When a C atom (bonded to 2 H and 2 C; 2.9 Å above the adsorbate-free surface's top heavy atom) of intact adsorbed Ru(EtCp)2 on distorted form of the adsorbate-free c-TaN(100) surface (at a coverage of 0.65/nm²) is calculated with r²SCAN on r²SCAN+rVV10 geometries (remark: the thin slab distorts; the surface is metastable, as it has a lower form; a lower magnetic state wasn't used; partly dissociated, with a bond stretched by over 18%; a bond of the surface opens), the initial-state Bader charge of C (no core hole) is 0.02 e, the C Bader charge (core-hole state, incl. hole charge) is -1.10 e and the Bader electron gain ΔN of the adsorbate in response to core ionization (overestimates the transferred charge) is 0.58.
We ran r²SCAN on r²SCAN+rVV10 geometries on a C atom (in C2H3O2; bonded to 2 O and C) of reacted acetic acid (split into C2H3O2 (on Y) and H (on O)) on hydroxylated bixbyite Y2O3(111), with 3.1 bridging OH per nm² (coverage 0.52 per nm²) (remark: other products may be lower; less sure, as electrons probably drifted into a level that the hole pulls down) and found that its C Bader charge (core-hole state, incl. hole charge) is 0.43 e and its Bader electron gain ΔN of the adsorbate in response to core ionization (overestimates the transferred charge) is 0.33.
When a C atom (in C8H20N2OTa; bonded to 3 H and C; C-C 1.53 Å; one of 4 alike) of the adsorbed product of the step O-Ta(NtBu)(NEt2)2* + H2O → O-Ta(NtBu)(NEt2)(OH)* + HNEt2 (earlier: Ta(NtBu)(NEt2)3 binds at O-H and loses NEt2 as HNEt2) on a-Ta$_2$O$_5$ (4.7 OH/nm²) (at a coverage of 0.79/nm²) is calculated with r²SCAN on r²SCAN+rVV10 geometries (remark: one small patch, and a learned potential made the glass; the surface is metastable, as it has a lower form; the product may have lower forms), the initial-state Bader charge of C (no core hole) is -0.03 e, the C Bader charge (core-hole state, incl. hole charge) is -1.09 e, the Bader electron gain ΔN of the adsorbate in response to core ionization (overestimates the transferred charge) is 0.07 and the max–min spread in initial-state C 1s chemical shifts among like atoms is 0.12 eV.
We ran r2SCAN meta-GGA on scandium replacing silicon neighboring phosphorus replacing silicon in 4H-silicon carbide [P6$_3$mc] (4H polytype, 0 charge state, Si site with 4 C neighbors at 1.88–1.89 Å) and found that its net atomic charge from Bader analysis for one C atom 1.2 Å from the center of the defect is -2.48 e, its mean QTAIM charge q(C) of 2 atoms 2.4 Å from the centre of the defect is -2.47 e, its mean QTAIM charge q(C) of 2 atoms 2.6 Å from the centre of the defect is -2.64 e, its net atomic charge from Bader analysis for one Si atom 2.6 Å from the center of the defect is 2.73 e, its net atomic charge from Bader analysis for one C atom 3.2 Å from the center of the defect is -2.50 e and its net atomic charge from Bader analysis for one C atom 3.4 Å from the center of the defect is -2.71 e.
We ran r²SCAN on r²SCAN+rVV10 geometries on a C atom (in C12H14Y; bonded to 3 H and C; one of 2 alike) of the adsorbed product of the step O-H* + Y(MeCp)3 → O-Y(MeCp)2* + MeCpH on silanol-terminated SiO$_2$ (α-cristobalite, (101) face) with 4.9 single ≡Si–OH sites per nm² (at a coverage of 0.61/nm²) (remark: the product may have lower forms) and found that its initial-state Bader charge of C (no core hole) is 0.07 e, its C Bader charge (core-hole state, incl. hole charge) is -1.10 e, its Bader electron gain ΔN of the adsorbate in response to core ionization (overestimates the transferred charge) is 0.05 and its max–min spread in initial-state C 1s chemical shifts among like atoms is 0.08 eV.
When a C atom (in C2H6N; bonded to 3 H and N; one of 2 alike) of the adsorbed product of the step Hf(NMe2)4 → Hf(NMe2)3* + NMe2* on clean Pt(111) (at a coverage of 0.94/nm²) is calculated with r²SCAN on r²SCAN+rVV10 geometries (remark: the program warned about the relaxation's electronic state; the product may have lower forms), the initial-state Bader charge of C (no core hole) is 0.34 e, the C Bader charge (core-hole state, incl. hole charge) is -0.78 e, the Bader electron gain ΔN of the adsorbate in response to core ionization (overestimates the transferred charge) is 0.62 and the max–min spread in initial-state C 1s chemical shifts among like atoms is 0.12 eV.
When a C atom (in C2H5Al; bonded to 3 H and C) of the adsorbed product of the step O-H* + O-AlEt2* → (O)2AlEt* + C2H6 (earlier: AlEt3 monomer binds at O-H and loses Et as C2H6) on hydroxylated α-Al$_2$O$_3$(0001) slab carrying 15.3 bridging OH groups per square nanometer of surface (at a coverage of 0.73/nm²) is calculated with r²SCAN on r²SCAN+rVV10 geometries (remark: the product may have lower forms), the initial-state Bader charge of C (no core hole) is 0.01 e.
We ran r²SCAN on r²SCAN+rVV10 geometries on a C atom (in a molecule with no bond to the surface; bonded to 3 H and Pt; one of 3 alike) of intact adsorbed Pt(MeCp)Me3 on pristine NiAl(110) (at a coverage of 1.08/nm²) (remark: the hole is probably overscreened in this small cell; a charge-transfer final state, so the main line may lie higher) and found that its C Bader charge (core-hole state, incl. hole charge) is -1.03 e and its Bader electron gain ΔN of the adsorbate in response to core ionization (overestimates the transferred charge) is 0.56.
When a C atom (bonded to 2 H and 2 C; one of 2 alike) of intact adsorbed BuOH on hydroxylated monoclinic ZrO$_2$($\bar{1}$11) surface (4.5 bridging OH/nm²) (at a coverage of 0.75/nm²) is calculated with r²SCAN on r²SCAN+rVV10 geometries (remark: a bond of the surface opens), the initial-state Bader charge of C (no core hole) is 0.07 e, the C Bader charge (core-hole state, incl. hole charge) is -1.05 e and the Bader electron gain ΔN of the adsorbate in response to core ionization (overestimates the transferred charge) is 0.11.
We ran r²SCAN on r²SCAN+rVV10 geometries on a C atom (bonded to 3 H and Si; one of 3 alike) of intact adsorbed SiMe3(NMe2) on fluorinated w-ZnO(10$\bar{1}$0), 11.9 F nm⁻² (at a coverage of 0.75/nm²) (remark: the surface is metastable, as it has a lower form; a bond of the surface opens) and found that its initial-state Bader charge of C (no core hole) is -0.73 e, its C Bader charge (core-hole state, incl. hole charge) is -1.42 e, its Bader electron gain ΔN of the adsorbate in response to core ionization (overestimates the transferred charge) is 0.06 and its max–min spread in initial-state C 1s chemical shifts among like atoms is 0.33 eV.
When a C atom (in a molecule with no bond to the surface; bonded to 2 H, N and C; C-N 1.46 Å, C-C 1.53 Å; one of 5 alike) of intact adsorbed Ta(NtBu)(NEt2)3 on β-Si$_3$N$_4$(0001) slab terminated by 6.0 NH$_2$ and 6.0 NH per square nanometer of surface (at a coverage of 0.67/nm²) is calculated with r²SCAN on r²SCAN+rVV10 geometries, the initial-state Bader charge of C (no core hole) is 0.43 e, the C Bader charge (core-hole state, incl. hole charge) is -0.73 e, the Bader electron gain ΔN of the adsorbate in response to core ionization (overestimates the transferred charge) is 0.04 and the max–min spread in initial-state C 1s chemical shifts among like atoms is 0.35 eV.
When a C atom (in C7H9; bonded to 2 H and 2 C) of the adsorbed product of the step Ru(EtCp)2 → Ru(EtCp)* + EtCp* on bare Ir(111) (coverage 0.98 per nm²) is calculated with r²SCAN on r²SCAN+rVV10 geometries (remark: the product may have lower forms), the initial-state Bader charge of C (no core hole) is 0.04 e, the C Bader charge (core-hole state, incl. hole charge) is -1.09 e and the Bader electron gain ΔN of the adsorbate in response to core ionization (overestimates the transferred charge) is 0.71.
When a C atom (bonded to H, N and 2 C; one of 2 alike) of intact adsorbed SiH3(NiPr2) on pristine GaN(10$\bar{1}$0) (at a coverage of 1.01/nm²) is calculated with r²SCAN on r²SCAN+rVV10 geometries (remark: at best metastable, as a reacted form is lower), the initial-state Bader charge of C (no core hole) is 0.34 e, the C Bader charge (core-hole state, incl. hole charge) is -0.75 e, the Bader electron gain ΔN of the adsorbate in response to core ionization (overestimates the transferred charge) is 0.16 and the max–min spread in initial-state C 1s chemical shifts among like atoms is 0.07 eV.
We ran r²SCAN on r²SCAN+rVV10 geometries on a C atom (in C14H18Ru; bonded to 3 C) of reacted Ru(EtCp)2 (rearranged) on clean Ru(0001) (at a coverage of 0.99/nm²) (remark: other products may be lower) and found that its initial-state Bader charge of C (no core hole) is -0.12 e, its C Bader charge (core-hole state, incl. hole charge) is -1.19 e and its Bader electron gain ΔN of the adsorbate in response to core ionization (overestimates the transferred charge) is 0.88.
We ran r²SCAN on r²SCAN+rVV10 geometries on a C atom (in C6H19HfN3; bonded to 3 H and N; C-N 1.46 Å; one of 4 alike) of reacted Hf(NMe2)4 (split into C6H19HfN3 (with H from the slab, on Hf and O) and C2H7N (with H from the slab, with no bond to the surface)) on hydroxylated ($\bar{1}$11) facet of m-HfO$_2$ bearing 2.3 terminal and 2.3 bridging OH groups plus 2.3 adsorbed H$_2$O per nm² (at a coverage of 0.76/nm²) (remark: other products may be lower) and found that its initial-state Bader charge of C (no core hole) is 0.31 e, its C Bader charge (core-hole state, incl. hole charge) is -0.80 e, its Bader electron gain ΔN of the adsorbate in response to core ionization (overestimates the transferred charge) is 0.17 and its max–min spread in initial-state C 1s chemical shifts among like atoms is 0.59 eV.
We ran r²SCAN on r²SCAN+rVV10 geometries on a C atom (bonded to 3 H and N; C-N 1.44 Å; one of 2 alike) of intact adsorbed Hf(NMe2)4 on hydroxylated (111) surface of MgO with a bridging OH coverage of 13.1 nm⁻² (at a coverage of 1.09/nm²) and found that its initial-state Bader charge of C (no core hole) is 0.51 e, its C Bader charge (core-hole state, incl. hole charge) is -0.69 e, its Bader electron gain ΔN of the adsorbate in response to core ionization (overestimates the transferred charge) is 0.13 and its max–min spread in initial-state C 1s chemical shifts among like atoms is 0.12 eV.
We ran r²SCAN on r²SCAN+rVV10 geometries on a C atom (bonded to O and 2 C; one of 2 alike) of intact adsorbed acetylacetone (enol) on anatase TiO$_2$(001) hydroxylated to 4.7 terminal OH groups/nm² (at a coverage of 0.78/nm²) (remark: the real surface's full reconstruction is left out) and found that its initial-state Bader charge of C (no core hole) is 0.74 e and its max–min spread in initial-state C 1s chemical shifts among like atoms is 0.07 eV.
When a C atom (in C8H18N2Ni; bonded to H, N and 2 C; one of 2 alike) of the adsorbed product of the step Si-H* + Ni(iPr-amd)2 → Si-Ni(iPr-amd)* + HiPr-amd (iPr-amd = N,N'-diisopropylacetamidinato) on Si(100)-(2×1), with one H on each dimer atom (coverage 0.85 per nm²) is calculated with r²SCAN on r²SCAN+rVV10 geometries (remark: the product may have lower forms), the initial-state Bader charge of C (no core hole) is 0.44 e, the C Bader charge (core-hole state, incl. hole charge) is -0.70 e and the Bader electron gain ΔN of the adsorbate in response to core ionization (overestimates the transferred charge) is 0.23.
When a C atom (bonded to 2 H, N and C; one of 2 alike) of intact adsorbed SiMe3(NEt2) on clean W(110) (at a coverage of 0.88/nm²) is calculated with r²SCAN on r²SCAN+rVV10 geometries, the initial-state Bader charge of C (no core hole) is 0.34 e, the C Bader charge (core-hole state, incl. hole charge) is -0.75 e and the Bader electron gain ΔN of the adsorbate in response to core ionization (overestimates the transferred charge) is 0.46.
When a C atom (in C12H29N3Ta; bonded to N and 3 C) of the adsorbed product of the step O-H* + Ta(NtBu)(NEt2)3 → O-Ta(NtBu)(NEt2)2* + HNEt2 on hexagonal La$_2$O$_3$(0001) hydroxylated to 10.0 OH groups/nm² (at a coverage of 0.83/nm²) is calculated with r²SCAN on r²SCAN+rVV10 geometries (remark: one of several forms of this termination; the surface is metastable, as it has a lower form; the product may have lower forms; a little less sure, as it converged slowly), the C Bader charge (core-hole state, incl. hole charge) is -0.61 e and the Bader electron gain ΔN of the adsorbate in response to core ionization (overestimates the transferred charge) is 0.15.
When a C atom (bonded to 2 H, N and C; one of 4 alike) of intact adsorbed Zr(NEtMe)4 on clean Mo(110) (at a coverage of 0.65/nm²) is calculated with r²SCAN on r²SCAN+rVV10 geometries, the initial-state Bader charge of C (no core hole) is 0.33 e, the C Bader charge (core-hole state, incl. hole charge) is -0.76 e, the Bader electron gain ΔN of the adsorbate in response to core ionization (overestimates the transferred charge) is 0.57 and the max–min spread in initial-state C 1s chemical shifts among like atoms is 0.46 eV.
We ran r2SCAN meta-GGA on interstitial carbon diffusion in NiSi (nickel monosilicide) [Pnma] (top of the minimum-energy path for diffusion along [100], 2 Ni and 4 Si in the coordination shell of C) and found that its partial charge on carbon from Bader analysis is -2.00 e and its Bader atomic volume of carbon is 11.4 Å³.
We ran r²SCAN on r²SCAN+rVV10 geometries on a C atom (in C4H10Al; bonded to 3 H and C; one of 2 alike) of reacted AlEt3 (split into C4H11AlO (with OH from the slab, with no bond to the surface) and C2H5 (on Si)) on dimerized (100) face of Si$_{0.5}$Ge$_{0.5}$, each dimer carrying OH on its silicon atom and H on its germanium atom, with the OH groups zigzagging from side to side along the row (at a coverage of 0.82/nm²) (remark: one random arrangement of the alloy; other products may be lower) and found that its initial-state Bader charge of C (no core hole) is 0.05 e, its C Bader charge (core-hole state, incl. hole charge) is -1.09 e, its Bader electron gain ΔN of the adsorbate in response to core ionization (overestimates the transferred charge) is 0.08 and its max–min spread in initial-state C 1s chemical shifts among like atoms is 0.05 eV.
We ran r²SCAN on r²SCAN+rVV10 geometries on a C atom (in C6H7; bonded to 3 C, and to Al of the surface) of reacted Pt(MeCp)Me3 (split into C3H9Pt (on Al) and C6H7 (on Al)) on clean Al(111) (at a coverage of 0.91/nm²) (remark: other products may be lower) and found that its initial-state Bader charge of C (no core hole) is -0.21 e.